[HSE06+D3] C16H4Cl4N4 [P-1], under 2 GPa pressure: d_max from H to its first coordination shell = 1.081 Å, volumetric change = -12.14 %
[LDA] InMn3Pd4 [I4/mmm] (remark: not the ground state): electronic density of states near the Fermi level (within about 0.2 eV) = 0.560 states/eV per atom, degree of spin polarisation around EF = -43.30 %, max. atomic spin moment ms = 3.670 μ_B
[HSE06] FeMn6Pt2 [C2/m], fixed FePt2Ni6 cell: electronic density of states near the Fermi level (within about 0.2 eV) = 0.345 states/eV per atom, degree of spin polarisation around EF = -37.07 %, max. atomic spin moment ms = 3.903 μ_B
[r²SCAN+D3(BJ)] C28H30O2S2 [P-1], under 4 GPa pressure: computed minimum direct band gap = 0.671 eV